{"compound": "MgV2O4", "space_group": "I41/amd", "system": "Cd incorporated on the vanadium sublattice (Cd(V)), 1 in every 8 substituted", "method": "PBEsol+U", "DOS within ~0.4 eV of EF [states/eV per atom]": 0.171, "spin polarization around the Fermi energy [%]": 42.02, "net μ_spin per cell [μ_B]": 1, "maximum atom-resolved spin moment [μ_B]": 1.845}
{"compound": "NbIrNi4", "space_group": "F-43m", "system": "neutral Ir-on-Nb antisite, 24-atom cell", "method": "mBEEF", "DOS within ~0.4 eV of EF [states/eV per atom]": 0.775, "spin polarization around the Fermi energy [%]": -23.02, "net μ_spin per cell [μ_B]": 9.696, "maximum atom-resolved spin moment [μ_B]": 0.566}
{"compound": "Ru3Rh4Co7", "space_group": "P3m1", "method": "MGGAC", "DOS within ~0.4 eV of EF [states/eV per atom]": 1.026, "spin polarization around the Fermi energy [%]": -20.30, "maximum atom-resolved spin moment [μ_B]": 2.053}
{"compound": "D022 tantalum trialuminide", "system": "Pd incorporated on the Al sublattice (Pd(Al)) (site 2 of 2), 1 in every 27 substituted", "method": "TM", "DOS within ~0.4 eV of EF [states/eV per atom]": 0.274}
{"compound": "Y2RuIr3Si4", "space_group": "P-4m2", "method": "r2SCAN", "DOS within ~0.4 eV of EF [states/eV per atom]": 0.466}
{"compound": "Sr2PbGe2", "space_group": "Cmmm", "system": "neutral O at an interstitial site (O(i)), simulation box of 30 atoms", "method": "vdW-DF2", "DOS within ~0.4 eV of EF [states/eV per atom]": 0.379}
{"compound": "LiSr4Fe3O12", "space_group": "Im-3m", "system": "neutral vacant O site (Va(O)) (next to 1 Fe), simulation box of 40 atoms", "method": "r2SCAN", "DOS within ~0.4 eV of EF [states/eV per atom]": 0.176, "spin polarization around the Fermi energy [%]": 3.05, "maximum atom-resolved spin moment [μ_B]": 2.801}
{"compound": "La2NbIr4Ge3", "space_group": "P-4m2", "system": "neutral La vacancy, 30-atom cell", "method": "r2SCAN", "DOS within ~0.4 eV of EF [states/eV per atom]": 0.593}
{"compound": "Cu2RhSe4", "space_group": "P2/m", "method": "r2SCAN", "DOS within ~0.4 eV of EF [states/eV per atom]": 0.414}
{"compound": "L12 MnPt3", "space_group": "Pm-3m", "system": "Sn substituting for Pt, 1 in 24", "method": "HSE12", "DOS within ~0.4 eV of EF [states/eV per atom]": 0.359, "spin polarization around the Fermi energy [%]": 2.75, "net μ_spin per cell [μ_B]": 41.87, "maximum atom-resolved spin moment [μ_B]": 4.402}
{"compound": "NbMo3S4Se4", "space_group": "P-6m2", "system": "Sb incorporated on the Mo sublattice (Sb(Mo)) (next to 3 S and 3 Se), doped with 16.7% antimony", "method": "r²SCAN+rVV10", "DOS within ~0.4 eV of EF [states/eV per atom]": 0.251}
{"compound": "WZn6", "space_group": "Fm-3m", "system": "Ta incorporated on the W sublattice (Ta(W)), 1 in every 4 substituted", "method": "HSE06", "DOS within ~0.4 eV of EF [states/eV per atom]": 0.393}